Calculated properties

DFT-r2SCAN predicts that GaAlNP(112̄0) [P3m1, trigonal] (thickness t = 8.7 Å) has an average nearest-neighbor distance of 1.995 Å, a vertical distance between the film's topmost and bottommost nuclei of 8.014 Å and a shortest interatomic distance d_min of 1.795 Å.

DFT-r2SCAN predicts that the (100) surface of ZrOSe [P4/nmm] (7.3 Å film) has an average nearest-neighbor distance of 2.338 Å, a vertical distance between the film's topmost and bottommost nuclei of 6.655 Å and a shortest interatomic distance d_min of 2.027 Å.

DFT-PBE predicts that CdGeN₂(112̄0) [R3m, rhombohedral] (thickness t = 5.0 Å) has an average nearest-neighbor distance of 1.905 Å, a vertical distance between the film's topmost and bottommost nuclei of 4.011 Å and a shortest interatomic distance d_min of 1.759 Å.

PBE+D3(BJ) gives a two-dimensional structure of Al₂PbGeI₂ [P3m1, trigonal] (1-layer slab) an average nearest-neighbor distance of 2.834 Å, a distance between the outermost atomic planes of 8.629 Å and a cell parameter a of 4.001 Å.

DFT (LDA) predicts that In₃P₂As(100) [Imm2, orthorhombic] (thickness t = 4.2 Å) has an average nearest-neighbor distance of 2.486 Å, a vertical distance between the film's topmost and bottommost nuclei of 2.839 Å and a shortest interatomic distance d_min of 2.465 Å.

DFT-PBE predicts that ordered Mg₀.₅Cd₀.₅O(110) [P4/mmm, tetragonal] (thickness t = 11.5 Å) has an average nearest-neighbor distance of 2.208 Å, a vertical distance between the film's topmost and bottommost nuclei of 9.353 Å and a shortest interatomic distance d_min of 2.109 Å.

DFT-PBE gives marcasite-type NiSb₂(100) (thickness t = 5.2 Å) an average nearest-neighbor distance of 2.454 Å, a vertical distance between the film's topmost and bottommost nuclei of 4.688 Å and a shortest interatomic distance d_min of 2.443 Å.

DFT-PBEsol gives the (11-20) surface of Cu2GaAl2 [P3m1] (6.2 Å film) an average nearest-neighbor distance of 2.482 Å, a vertical distance between the film's topmost and bottommost nuclei of 4.498 Å and a shortest interatomic distance d_min of 2.463 Å.

DFT-PBE predicts that NbSiC₂(112̄0) [R3m, rhombohedral] (thickness t = 9.6 Å) has an average nearest-neighbor distance of 1.916 Å, a vertical distance between the film's topmost and bottommost nuclei of 8.171 Å and a shortest interatomic distance d_min of 1.815 Å.

DFT-PBE gives the (010) surface of PtZnGa8 [C222] (17.3 Å film) an average nearest-neighbor distance of 2.583 Å, a vertical distance between the film's topmost and bottommost nuclei of 14.47 Å and a shortest interatomic distance d_min of 2.560 Å.

DFT-PBEsol predicts that the (111) surface of Fe [Fm-3m] (5.9 Å film) (remark: doubtful) has an average nearest-neighbor distance of 2.354 Å, a vertical distance between the film's topmost and bottommost nuclei of 3.802 Å and a shortest interatomic distance d_min of 2.354 Å.

DFT-PBE predicts that ScAlO₃(001) [C2/m, monoclinic] (thickness t = 5.8 Å) has an average nearest-neighbor distance of 1.816 Å, a vertical distance between the film's topmost and bottommost nuclei of 4.477 Å and a shortest interatomic distance d_min of 1.744 Å.

DFT-PBEsol gives the (100) surface of CaMn2Ge2 [I4/mmm] (5.9 Å film) an average nearest-neighbor distance of 2.517 Å, a vertical distance between the film's topmost and bottommost nuclei of 4.112 Å and a shortest interatomic distance d_min of 2.367 Å.

PBE+D3(BJ) predicts that a two-dimensional structure of 1T-TaS₂ (3-layer-thick film) has an average nearest-neighbor distance of 2.467 Å, a distance between the outermost atomic planes of 14.68 Å and an average spacing between neighboring layers of 5.791 Å.

DFT-r2SCAN gives IrRhAl₂(110) [P4/mmm, tetragonal] (thickness t = 6.3 Å) an average nearest-neighbor distance of 2.549 Å, a vertical distance between the film's topmost and bottommost nuclei of 4.332 Å and a shortest interatomic distance d_min of 2.517 Å.

DFT-PBE gives the (001) surface of In2WO6 [P42/mnm] (19.3 Å film) an average nearest-neighbor distance of 1.981 Å, a vertical distance between the film's topmost and bottommost nuclei of 17.36 Å and a shortest interatomic distance d_min of 1.899 Å.